DFT results

## diamond cubic Si [Fd-3m], C on Si's site next to Zn on Si's site, net spin 1 μB at charge -1 and 0 μB at charge -2
HISS results
remark: such barriers missed their lab check, and real ones can be far lower
electron capture barrier E_b (classical, CCD, initial charge state q = -1): 0.10 eV
Marcus barrier for electron capture in charge state -1: 0.14 eV
Marcus activation energy for hole capture by the defect in charge state -2: 0.48 eV

## monoclinic Ga2O3, substitutional silver impurity at the gallium site, on the Ga site with 6 O neighbours at a mean 2.00 Å, net spin 1 μB at charge -1 and 0 μB at charge -2
DD-r2SCAN results
remark: such barriers missed their lab check, and real ones can be far lower
electron capture barrier E_b (classical, CCD, initial charge state q = -1): 0.00 eV
Marcus barrier for electron capture in charge state -1: 0.00 eV

## monoclinic HfO2 [P21/c], Ca on Hf's site, net spin 1 μB at charge -1 and 0 μB at charge -2
HSE06 hybrid DFT results
remark: one charge is never the lowest (negative U); such barriers missed their lab check, and real ones can be far lower
electron capture barrier E_b (classical, CCD, initial charge state q = -1): 2.48 eV

## alpha-Al2O3 [R-3c], Ru on Al's site, net spin 2 μB at charge -3 and 1 μB at charge -4, in a metastable form at charge -3
HISS results
remark: one charge is never the lowest (negative U); a lower electronic state was found; an unsure charge correction; one vibration describes it poorly; such barriers missed their lab check, and real ones can be far lower
electron capture barrier E_b (classical, CCD, initial charge state q = -3): 1.56 eV
Marcus barrier for electron capture in charge state -3: 0.44 eV

## alpha-quartz SiO2 [P3221], B on Si's site, net spin 2 μB at charge +1 and 1 μB at charge 0, in a metastable form at charge +1
DD-r2SCAN results
remark: the same atoms are lower as another defect; the carrier changes its orbital on the way; from an extrapolated curve; such barriers missed their lab check, and real ones can be far lower
hole capture barrier E_b (classical, CCD, initial charge state q = 0): 0.00 eV

## β-Si3N4 [No. 176], substitutional iridium impurity at the silicon site, net spin 0 μB at charge +1 and 1 μB at charge 0
HISS results
remark: such barriers missed their lab check, and real ones can be far lower
hole capture barrier E_b (classical, CCD, initial charge state q = 0): 0.45 eV
Marcus activation energy for hole capture by the defect in charge state 0: 0.37 eV

## wurtzite GaN [P63mc], Sc on Ga's site next to a vacancy of N, net spin 0 μB at charge +1 and 1 μB at charge 0
r2SCAN meta-GGA results
remark: the carrier changes its orbital on the way; such barriers missed their lab check, and real ones can be far lower
electron capture barrier E_b (classical, CCD, initial charge state q = +1): 0.04 eV
Marcus barrier for electron capture in charge state +1: 0.03 eV
hole capture barrier E_b (classical, CCD, initial charge state q = 0): 0.99 eV
Marcus activation energy for hole capture by the defect in charge state 0: 0.88 eV

## wurtzite AlN [P63mc], Ca on Al's site, net spin 2 μB at charge +1 and 1 μB at charge 0
DD-r2SCAN results
remark: from an extrapolated curve; such barriers missed their lab check, and real ones can be far lower
hole capture barrier E_b (classical, CCD, initial charge state q = 0): 0.01 eV

## monoclinic ZrO2 [P21/c], Ru on Zr's site, net spin 0 μB at charge -2 and 1 μB at charge -3
r2SCAN meta-GGA results
remark: a lower electronic state was found; one charge is never the lowest (negative U); one vibration describes it poorly; one charge would lose its carrier to a band; the host also self-traps holes; such barriers missed their lab check, and real ones can be far lower
hole capture barrier E_b (classical, CCD, initial charge state q = -3): 1.80 eV

## Ga1 In1 O4 Zn1 [No. 10], substitutional selenium impurity at the oxygen site, with its cations ordered, on the O site with 2 Ga + 2 Zn neighbours at a mean 2.03 Å, net spin 0 μB at charge +2 and 1 μB at charge +1
r2SCAN meta-GGA results
remark: one charge is never the lowest (negative U); one vibration describes it poorly; such barriers missed their lab check, and real ones can be far lower
electron capture barrier E_b (classical, CCD, initial charge state q = +2): 0.19 eV

## 4H-SiC [P63mc], Cu on Si's site, on the hexagonal site of Si, net spin 2 μB at charge +1 and 3 μB at charge 0
DD-r2SCAN results
remark: the spin is unsure; such barriers missed their lab check, and real ones can be far lower
hole capture barrier E_b (classical, CCD, initial charge state q = 0): 0.00 eV
Marcus activation energy for hole capture by the defect in charge state 0: 0.00 eV

## bixbyite In2O3, substitutional vanadium impurity at the indium site, on the In site with 6 O neighbours at a mean 2.19 Å, net spin 1 μB at charge +1 and 2 μB at charge 0
HSE06 hybrid DFT results
remark: the carrier changes its orbital on the way; the host also self-traps holes; from an extrapolated curve; such barriers missed their lab check, and real ones can be far lower
hole capture barrier E_b (classical, CCD, initial charge state q = 0): 0.34 eV
Marcus activation energy for hole capture by the defect in charge state 0: 0.32 eV

## diamond-cubic Ge [No. 227], substitutional manganese impurity, net spin 4 μB at charge -1 and 5 μB at charge -2
HISS results
remark: from an extrapolated curve; such barriers missed their lab check, and real ones can be far lower
hole capture barrier E_b (classical, CCD, initial charge state q = -2): 0.75 eV